Computed values

formula  system  method  remark  result
amorphous gallium zinc oxide with an atomic Ga:Zn ratio of 1:1  Ga atom (bonded to 6 O; to 5 O without the defect; 2.49 Å from the defect) at interstitial H (charge -1; as a hydroxyl; nearest metals Zn at 2.2 Å, Zn at 2.3 Å, Ga at 2.4 Å, Ga at 2.5 Å and Zn at 2.6 Å)  DFT-r2SCAN  such values missed their lab check; a learned potential made the glass; metals trap two of the electrons; includes a lasting rearrangement of the glass  quadrupole coupling C_Q of ⁷¹Ga -17.7 MHz; field-gradient asymmetry η 0.74
amorphous In-Ga oxide (In:Ga = 1:5)  Ga atom (bonded to 6 O; to 5 O without the defect; 3.27 Å from the defect) at an O vacancy holding one H (charge -1; as H on metal; the missing O was bonded to 3 Ga; nearest metals Ga at 1.9 Å, Ga at 2.1 Å, Ga at 2.2 Å, Ga at 3.2 Å and Ga at 3.3 Å)  LAK on r²SCAN geometries  such values missed their lab check; a learned potential made the glass; metals trap two of the electrons, and in HSE06 such forms are almost never as stable as charge +1  quadrupole coupling C_Q of ⁷¹Ga -14.7 MHz
amorphous In-Ga oxide (In:Ga = 1:2)  Ga atom (bonded to 5 O at 1.87 to 1.98 Å), defect-free, quenched sample 5  DFT-r2SCAN  such values missed their lab check; a learned potential made the glass  quadrupole coupling C_Q of ⁷¹Ga -16.7 MHz; field-gradient asymmetry η 0.61
amorphous Ga-Zn oxide (Ga:Zn = 2:1)  Ga atom (bonded to 4 O; 2.83 Å from the defect) at an O vacancy (charge +2; the missing O was bonded to 2 Ga and 1 Zn; nearest metals Zn at 1.9 Å, Ga at 2.5 Å, Ga at 2.8 Å, Ga at 2.8 Å and Ga at 3.2 Å)  HSE06 on r²SCAN geometries  such values missed their lab check; a learned potential made the glass  quadrupole coupling C_Q of ⁷¹Ga -12.6 MHz
amorphous In-Ga-Zn oxide (In:Ga:Zn = 1:1:2)  Ga atom (bonded to 4 O; 3.57 Å from the defect) at an O vacancy with one H 3.1 Å away (charge -1; as H on metal; the missing O was bonded to 2 Ga and 1 Zn; the metals nearest to the vacant site are In at 1.8 Å, Zn at 2.1 Å, Ga at 2.7 Å, In at 3.0 Å and Ga at 3.1 Å)  DFT-r2SCAN  such values missed their lab check; a learned potential made the glass; it may ionize in a larger cell; metals trap two of the electrons, and in HSE06 such forms are almost never as stable as charge +1  quadrupole coupling C_Q of ⁷¹Ga 20.6 MHz; field-gradient asymmetry η 0.34
a-InGaZnO (In:Ga:Zn = 2:3:1)  Ga atom (bonded to 5 O; 3.64 Å from the defect) at an O vacancy with one H 2.9 Å away (charge -1; as H on metal; the missing O was bonded to 1 In and 2 Ga; the metals nearest to the vacant site are Ga at 1.4 Å, Ga at 1.6 Å, In at 2.2 Å, Ga at 2.8 Å and Ga at 3.5 Å)  HSE06 on r²SCAN geometries  such values missed their lab check; a learned potential made the glass; metals trap two of the electrons, and in HSE06 such forms are almost never as stable as charge +1  quadrupole coupling C_Q of ⁷¹Ga -15.5 MHz
a-InGaZnO (In:Ga:Zn = 1:2:1)  Ga atom (bonded to 4 O; 3.66 Å from the defect) at an O vacancy holding one H (charge +1; as H on metal; the missing O was bonded to 1 In and 2 Ga; nearest metals Ga at 1.6 Å, Ga at 2.8 Å, In at 2.8 Å, In at 2.9 Å and Zn at 3.2 Å)  DFT-r2SCAN  such values missed their lab check; a learned potential made the glass  quadrupole coupling C_Q of ⁷¹Ga 14.9 MHz; field-gradient asymmetry η 0.73
amorphous gallium zinc oxide with an atomic Ga:Zn ratio of 5:1  Ga atom (bonded to 4 O at 1.81 to 1.92 Å), pristine, quenched model 6  HSE06 on r²SCAN geometries  such values missed their lab check; a learned potential made the glass  quadrupole coupling C_Q of ⁷¹Ga -21.5 MHz
amorphous indium gallium oxide with an atomic In:Ga ratio of 3:1  Ga atom (bonded to 4 O; 3.39 Å from the defect) at interstitial H (charge -1; as H on metal; nearest metals Ga at 1.6 Å, In at 2.3 Å, In at 3.0 Å, Ga at 3.4 Å and In at 3.5 Å)  HSE06 on r²SCAN geometries  such values missed their lab check; a learned potential made the glass; usually not the lowest form at this charge; includes a lasting rearrangement of the glass  quadrupole coupling C_Q of ⁷¹Ga -11.9 MHz
glassy Ga2O3  Ga atom (neighbours O at 1.85, 1.87, 2.00 and 2.30 Å; H at 1.58 Å; nearest metal Ga at 3.00 Å; 1.58 Å from the defect) at an O vacancy holding two H (charge 0; as two H on metals; the missing O was bonded to 3 Ga; nearest metals Ga at 1.8 Å, Ga at 1.9 Å, Ga at 2.0 Å, Ga at 2.8 Å and Ga at 3.2 Å)  DFT-r2SCAN  such values missed their lab check; a learned potential made the glass  quadrupole coupling C_Q of ⁷¹Ga 38.5 MHz; field-gradient asymmetry η 0.50
amorphous gallium zinc oxide with an atomic Ga:Zn ratio of 1:2  Ga atom (bonded to 4 O; 3.42 Å from the defect) at interstitial H (charge -1; as H on metal; nearest metals Zn at 1.6 Å, Zn at 1.8 Å, Ga at 3.2 Å, Ga at 3.4 Å and Zn at 3.5 Å)  HSE06 on r²SCAN geometries  such values missed their lab check; a learned potential made the glass; usually not the lowest form at this charge; includes a lasting rearrangement of the glass  quadrupole coupling C_Q of ⁷¹Ga 9.8 MHz
a-InGaZnO (In:Ga:Zn = 1:4:1)  Ga atom (with a share of the trapped electrons; neighbours O at 1.86, 1.92 and 1.99 Å; nearest metal Ga at 2.47 Å; 1.73 Å from the defect) at an O vacancy (charge 0; the missing O was bonded to 3 Ga; nearest metals Ga at 1.5 Å, Ga at 1.7 Å, Ga at 2.5 Å, Ga at 3.3 Å and Ga at 3.5 Å)  LAK on r²SCAN geometries  such values missed their lab check; a learned potential made the glass; the sign means little, as η is near 1  quadrupole coupling C_Q of ⁷¹Ga -27.6 MHz; field-gradient asymmetry η 0.89
amorphous In-Ga oxide (In:Ga = 2:1)  Ga atom (bonded to 5 O at 1.84 to 2.16 Å), defect-free, quenched sample 3  HSE06 on r²SCAN geometries  such values missed their lab check; a learned potential made the glass  quadrupole coupling C_Q of ⁷¹Ga -27.5 MHz
a-InGaZnO (In:Ga:Zn = 1:3:6)  Ga atom (bonded to 4 O; 3.39 Å from the defect) at an O vacancy holding one H (charge -1; as H on metal; the missing O was bonded to 1 Ga and 3 Zn; nearest metals Zn at 1.9 Å, Zn at 2.0 Å, Ga at 2.1 Å, Zn at 2.7 Å and Ga at 2.8 Å)  DFT-r2SCAN  such values missed their lab check; a learned potential made the glass; metals trap two of the electrons, and in HSE06 such forms are almost never as stable as charge +1  quadrupole coupling C_Q of ⁷¹Ga 5.8 MHz; field-gradient asymmetry η 0.48
a-InGaZnO (In:Ga:Zn = 3:2:1)  Ga atom (bonded to 4 O; 3.78 Å from the defect) at an O vacancy holding two H (charge +2; as one H on metal and a hydroxyl; the missing O was bonded to 1 In, 1 Ga and 1 Zn; nearest metals Zn at 1.9 Å, Ga at 1.9 Å, In at 2.3 Å, Ga at 3.3 Å and In at 3.7 Å)  LAK on r²SCAN geometries  such values missed their lab check; a learned potential made the glass  quadrupole coupling C_Q of ⁷¹Ga 21.7 MHz
reduced-density amorphous InGaZnO4 (ρ = 4.75 g cm⁻³)  Ga atom (with a share of the trapped electrons; neighbours O at 1.82, 1.86 and 1.91 Å; nearest metal In at 2.63 Å; 1.71 Å from the defect) at an O vacancy (charge 0; the missing O was bonded to 2 In and 1 Ga; nearest metals In at 1.5 Å, Ga at 1.7 Å, Zn at 2.5 Å, In at 2.7 Å and Ga at 3.0 Å)  DFT-r2SCAN  such values missed their lab check; a learned potential made the glass; includes a lasting rearrangement of the glass; the sign means little, as η is near 1  quadrupole coupling C_Q of ⁷¹Ga 13.5 MHz; field-gradient asymmetry η 0.82
a-InGaZnO (In:Ga:Zn = 2:1:3)  Ga atom (bonded to 4 O; 3.44 Å from the defect) at an O vacancy (charge +2; the missing O was bonded to 2 In and 1 Zn; nearest metals Zn at 2.3 Å, In at 2.3 Å, In at 2.8 Å, In at 3.1 Å and In at 3.2 Å)  DFT-r2SCAN  such values missed their lab check; a learned potential made the glass  quadrupole coupling C_Q of ⁷¹Ga 15.2 MHz; field-gradient asymmetry η 0.76
amorphous In-Ga oxide (In:Ga = 1:1)  Ga atom (with a share of the trapped electrons; neighbours O at 1.87, 1.97 and 2.04 Å; nearest metal Ga at 2.54 Å; 3.99 Å from the defect) at an O vacancy holding one H (charge -1; as H on metal; the missing O was bonded to 2 In and 2 Ga; nearest metals Ga at 1.9 Å, In at 2.1 Å, In at 2.2 Å, Ga at 2.3 Å and Ga at 3.6 Å)  DFT-r2SCAN  such values missed their lab check; a learned potential made the glass; metals trap two of the electrons, and in HSE06 such forms are almost never as stable as charge +1  quadrupole coupling C_Q of ⁷¹Ga -29.8 MHz; field-gradient asymmetry η 0.82